First-principles data

We ran r²SCAN on r²SCAN+rVV10 geometries on an O atom (in C4H10GaO3; bonded to C and O) of the adsorbed product of the step O-GaEt2* + O3 → O-GaEt(CH2CH2-OOOH)* (earlier: GaEt3 binds at O-H and loses Et as C2H6) on SiO2(101) (α-cristobalite, single SiOH: 4.9 nm⁻²) (at a coverage of 0.61/nm²) (remark: the product may have lower forms; less sure, as electrons probably drifted into a level that the hole pulls down) and found that its Bader charge on O in the core-hole state, including the charge of the hole is -0.31 e and its Bader electron gain ΔN of the adsorbate in response to core ionization (overestimates the transferred charge) is 0.08.
We ran r²SCAN-D4//ωB97X-D3(BJ) on the EI fragmentation Fe(CO)4(PF3) + e⁻ → [PF3]⁺ + Fe(CO)4 + 2e⁻ (gas phase) (remark: not checked against measurements; the double hybrid and the other functionals disagree; a ground state's spin is unsure) and found that its reaction threshold energy from thermochemistry at 0 K is 12.80 eV.
We ran DFT (PBEsol) on polar orthorhombic (Pca21) ZrO2 with Al on 6.25% of the cation sites and compensating vacancies on 1.56% of the O sites, with the dopants filling adjacent cation planes in turn, normal to the polar phase's c axis (stress-free, Zr30Al2O63 cell, lowest unconstrained path found for polarization reversal in 32 formula units) (remark: not checked against measurements) and found that its ferroelectric switching barrier is 30.1 meV per formula unit.
We ran DFT (PBEsol) on the Bi solute atom at the (110) surface of cubic Mo (Im-3m) (substitutional Bi on a mid-terrace top-layer Mo site of unreconstructed vicinal (5 4 -1), 11.5 Å wide terraces, one Bi every 8.1 Å along the [1-11] step direction) (remark: converged only to about 0.04 eV) and found that its work function change relative to the clean surface is -0.14 eV.
When the reaction Si-C + CH3OH → Si-OCH3 + H-C of one molecule with one Si-C bond in amorphous SiBCN with 8 at.% H (Si28B24N54C8H10 model) (scission of a representative 1.9 Å bond, with 2 N and 2 C around the attacked silicon and 2 B and 2 Si around the leaving carbon, whose other bonds lie 95°, 115° and 130° from it) is calculated with r²SCAN+rVV10 (remark: barely checked against measurements; the glass is a bond-switching model; other bonds change too; this glass's gap and easiest reactions may be those of defects; probably about 0.2 eV too low, to judge by coupled cluster on molecules; includes the molecule's move from another atom, where it may react more easily; the attacked bond doesn't fully break), the E_act with respect to the molecule's most favorable state next to the bond is 2.58 eV.
When the reaction Si-O + HBr → Si-Br + H-O of one molecule with one Si-O bond in amorphous SiO_x (x = 1.75) in a supercell of composition Si40O70 (single site chosen for a low-energy product: bond length 1.64 Å, Si under attack with 4 O neighbors, departing O with 2 Si neighbors and a bond angle of 128°) is calculated with r²SCAN+rVV10 (remark: this method missed its lab check on reaction energies; the glass is a bond-switching model), the ΔG of reaction at 25 °C, 1 bar per gas is 0.14 eV, the ΔG of reaction at 400 °C, 1 bar per gas is 0.71 eV and the ΔG of reaction at 900 °C, 1 bar per gas is 1.43 eV.
When Ti54Si36O10 as a non-crystalline solid (from a melt-quench simulation) is calculated with DFT (PBEsol) (remark: a learned potential made the glass), the dens. is 4.35 g cm⁻³.
We ran DD-r²SCAN on the lithium-phosphorus pair (Li_Ga–P_N) in GaN (lowest formation energy configuration for each q) (remark: not checked against measurements) and found that its relaxation volume of the defect with charge -1, electron chemical potential at the VBM is 11.8 Å³, its relaxation volume in charge state -1 with the Fermi level at the conduction band minimum is 5.7 Å³, its change in formation energy per unit tensile biaxial strain in the (001) plane for charge state -1 with the Fermi level at the valence band maximum is -311 meV/% and its strain sensitivity of the charged-state formation energy at the VBM, q = -1, uniaxial tensile stress along [100], signed per unit tensile strain is -105 meV/%.
We ran optB86b-vdW on r²SCAN geometries on Na migration by the vacancy mechanism in TaN (P-6m2) (on Ta's site, paired with a vacancy of Ta, rich limits set by the pure elements or spontaneous vacancies, ignoring other compounds) (remark: the same calculation in r2SCAN missed its lab check; a structure wasn't relaxed in its final electronic state; diffusion in real samples may be far faster) and found that its Q with thermal equilibrium vacancies (Ta-rich limit) is 5.82 eV and its Q with thermal equilibrium vacancies (N-rich limit) is 3.15 eV.
We ran r2SCAN meta-GGA on an O atom (bonded to 1 In, 1 Ga and 2 Zn; 2.84 Å from the defect) at an O vacancy (charge 0; the missing O was bonded to 1 In, 1 Ga and 2 Zn; nearest metals Zn at 1.6 Å, Zn at 1.7 Å, In at 2.2 Å, Ga at 2.4 Å and Zn at 2.8 Å) in a-In–Ga–Zn–O with cation ratio In:Ga:Zn = 1:3:6 (remark: not checked against measurements; a learned potential made the glass; with the core hole its sign may differ) and found that its initial-state O 1s core-level shift (CLS) from the mean O binding energy in the defect-free film is -0.15 eV and its O 1s BE shift (initial state only, same atom, defective minus pristine) is 0.00 eV.
When the reaction Mg(CF3COO)* + F* → Mg vacancy + MgF(CF3COO)(g) at a top Mg atom (originally bonded to 5 F) on (110) MgF2 (1.58 nm^2 surface supercell) is calculated with RPBE//r²SCAN+rVV10 (remark: not checked against measurements), the E_des(etch product) is 3.93 eV.
We ran r2SCAN meta-GGA on a Ga atom (neighbours O at 1.87, 1.87, 1.89, 2.00 and 2.26 Å; nearest metal Ga at 3.09 Å; 4.48 Å from the defect) at an O vacancy with one H 2.3 Å away (charge 0; as H on metal; the missing O was bonded to 1 In and 2 Ga; the metals nearest to the vacant site are Ga at 1.7 Å, Ga at 2.0 Å, In at 2.2 Å, Zn at 3.1 Å and Ga at 3.2 Å) in a-In–Ga–Zn–O with cation ratio In:Ga:Zn = 1:4:1 (remark: a learned potential made the glass; this form is never the stable one in HSE06) and found that its s-orbital spin population in the atom's PAW sphere is 0.005 electrons, its l = 1 projected spin population in the atom's PAW augmentation sphere is 0.003 electrons and its local d spin magnetization in the PAW sphere is 0.001 electrons.
When a surface Hf atom (bonded to 3 O and 4 F, and to S of the adsorbate; 2.1 Å below the adsorbate-free surface's top heavy atom) beside intact adsorbed BuSH on fluorinated monoclinic HfO2(-111) surface (18.3 F/nm²) (at a coverage of 0.76/nm²) is calculated with r²SCAN ΔSCF on r²SCAN+rVV10 geometries (remark: its lab check passed, but had no case like this; the surface is metastable, as it has a lower form; a bond of the surface opens; less sure for a transition metal in a compound), the initial-state contribution to the substrate-referenced hafnium 4f7/2 binding-energy shift is 0.76 eV.
We ran HSE06//r²SCAN+rVV10 on the removal of one surface atom as AsH3(g) on bare GaAs(110) following hydrogen adsorption, 5.9 × 10¹⁴ cm⁻² H added (1.35 nm^2 surface supercell) (remark: not checked against measurements; an upper bound) and found that its minimum removal energy over the sites sampled, any ligands coming from the surface is 2.48 eV.
We ran G₀W₀@r²SCAN + r²SCAN relaxation energies on interstitial Si in luzonite Ga3AlAs4 (P-43m) (an ordered alloy) (remark: a lower state may be missing; not converged with the cell's size; not checked against measurements) and found that its trap level E_t − E_v (+2/0) is 0.94 eV.
We ran LAK + Landauer transport on the Sn-doped (11-23)[1-100] symmetric tilt grain boundary in hcp Ru (taking the place of ruthenium atoms, 1.21 solute atoms per square nanometre) (remark: the same calculation in r2SCAN missed its lab check on pure metals' clean boundaries; may not be converged) and found that its excess specific resistance relative to the clean boundary is 0 fΩ m², its areal resistance is 0.656 fΩ m², its mean reflection coefficient for electrons is 53.5 % and its area-normalised Landauer conductance, G/A is 0.8143 ×10¹⁵ S/m².
When the reaction SiH3CH3* → CH3* + SiH3* on Si-terminated MnP-type RhSi(011) (axes b < a < c) precovered with 4.4 CH2CHCH2 per nm² (1.58 nm² cell) is calculated with rev-vdW-DF2 (remark: this method missed its lab check on clean surfaces' barriers; the layer rearranges into a higher form than its reference, and a lower one may exist; the barrier may be too high, as the path starts above the reactants' lowest state), the E_a,rev (from separately adsorbed products) is 4.36 eV.
We ran PBEsol ΔSCF on r²SCAN+rVV10 geometries on an N atom (bonded to 2 H and N, and to Ge of the surface) of intact adsorbed N2H4 on Ge(100)-p(2×2) (clean, buckled dimers) (at a coverage of 0.78/nm²) (remark: not checked against measurements) and found that its N 1s XPS chemical shift referenced to the N atom bonded to N and 2 H in the free N2H4 molecule is 0.39 eV.
We ran optB86b-vdW on r²SCAN geometries on molybdenum diffusing by the vacancy mechanism in orthorhombic Ni2Si (Pnma) (Ni-site species + V_Ni pair, cell setting with b < a < c) (remark: not checked against measurements) and found that its binding energy of the solute–vacancy pair (positive values mean binding) is 0.14 eV.
When the reaction GeH4 → GeH3* + H* (dissociative adsorption) on clean Ta(110) (periodic surface cell, 1.23 nm²) is calculated with r²SCAN+rVV10 (remark: other bonds change too), the ZPE contribution to the overall reaction energy, from the separated reactants to the product is -0.05 eV.
We ran r2SCAN meta-GGA on the silicon-vacancy pair (Si_B–V_N) in h-BN (P63/mmc) (expt. lattice, Q = +2) (remark: such values missed their lab check, which had only other elements) and found that its initial-state E_B(defective) − E_B(pristine) for B 1s, averaged over 2 atoms 1.9 Å from the defect center is 3.40 eV, its initial-state E_B(defective) − E_B(pristine) for B 1s, averaged over 2 atoms 2.7 Å from the defect center is 1.78 eV, its B 1s E_B(defective) − E_B(pristine) in the initial-state picture for an atom 2.8 Å from the defect centre is 2.30 eV, its initial-state E_B(defective) − E_B(pristine) for B 1s, averaged over 2 atoms 3.3 Å from the defect center is 1.67 eV and its B 1s E_B(defective) − E_B(pristine) in the initial-state picture for an atom 3.4 Å from the defect centre is 2.26 eV.
When the aqueous cleavage of the Si-N bond of Si(NH2)3-NH2 (a cluster model of silicon nitride) by HF (1 further explicit water, etchant at 1 mol/L, an alternative to the lowest path found, associative path) is calculated with ωB97M-V/SMD//B3LYP-D4 (remark: this method missed its lab check; ωB97M-V's Si-N barriers are far below those from measured etch rates), the Gibbs free energy of activation ΔG‡ at 25 °C for the greatest climb from the reactants or any previously reached minimum is 15.9 kJ mol⁻¹.
When interstitial O in NbN (P-6m2) (most stable site, O next to 3 Nb and 6 N) is calculated with r2SCAN meta-GGA, the net Bader charge of oxygen is -1.12 e and the volume of the O atom's Bader basin is 7.3 Å³.
When an O atom (bonded to 1 In and 2 Ga at 1.83 to 2.09 Å) in a-In–Ga–Zn–O with cation ratio In:Ga:Zn = 3:2:1 (quenched structure 3, no defects) is calculated with HSE06 on r²SCAN geometries (remark: such values missed their lab check; a learned potential made the glass), the electric quadrupole coupling constant C_Q of the O-17 nucleus is 4.58 MHz.